DFT results

crystal, symmetry, functional, remark, result
MoGa4, Immm, GGA-PBEsol, doubtful, unit-cell parameter a 3.849 Å
InAlO3, Pm-3m, r²SCAN, -, compression modulus 206 GPa